Task: estimate the HSE06 ΔSCF on r2SCAN+rVV10 geometries result for a C atom (in C9H16HfN2; bonded to 2 H and N) of the adsorbed product of the step O-Hf(C5H5)(NMe2)2* + H → O-Hf(C5H5)(NMe2)(NMeCH2)* + H2 (earlier: HfCp(NMe2)3 binds at O-H and loses NMe2 as HNMe2) on α-cristobalite SiO2(101) with 4.9 single silanols per nm² (coverage 0.61 per nm²) (remark: its lab check passed, but had no case like this; the product may have lower forms; about the mean of a spin-split line).
Answer: carbon 1s ionisation energy referred to the adsorbate-free surface's vacuum level after calibration against a single measured line 290.02 eV